First-principles data

IrCl(CO)3* dissociation into IrCl(CO)2* and CO* on Ir(111) with 5.8 preadsorbed CH3 per nm², 1.03 nm² cell by RPBE//rev-vdW-DF2 (remark: an adsorbed state may be short-lived; the saddle has no imaginary mode on a rigid slab; the layer rearranges into a higher form than its reference, and a lower one may exist; the reactant is unbound in this method, so this means little) → forward barrier Ea,fwd, referenced to the adsorbed reactant 0.35 eV
reaction Ru(C2H5)Cp(CO)2* → Ru(C2H4)Cp(CO)2* + H* on Ru(10-15) precovered with 1.8 (Cp) per nm², 1.69 nm² cell by r2SCAN+rVV10//rev-vdW-DF2 (remark: the same calculation in rev-vdW-DF2 missed its lab check on clean surfaces' barriers; the barrier may be far too high, as the path may not begin at the reactant's lowest pose) → forward barrier Ea,fwd, referenced to the adsorbed reactant 1.04 eV, transition-state level on the energy profile, with the gas-phase reactant as zero -2.51 eV
decomposition of adsorbed RhCl(CO)2 to adsorbed RhCl(CO) and adsorbed CO on the Rh(100) surface by r2SCAN+rVV10//rev-vdW-DF2 (remark: the same calculation in rev-vdW-DF2 missed its lab check; it probably has a faster way to split) → forward barrier Ea,fwd, referenced to the adsorbed reactant 0.04 eV, transition-state level on the energy profile, with the gas-phase reactant as zero -4.52 eV
elementary step BH3* → BH2* + H* on Br-covered Mo(321) with 7.2 preadsorbed Br atoms per nm², 1.11 nm² cell by optB88-vdW//rev-vdW-DF2 (remark: the same calculation in rev-vdW-DF2 missed its lab check on clean surfaces' barriers) → forward barrier Ea,fwd, referenced to the adsorbed reactant 0.06 eV, Ea of the reverse step, with the products adsorbed apart as the reference 0.53 eV, change in transition-state energy from the clean surface, with both energies relative to the gas 0.47 eV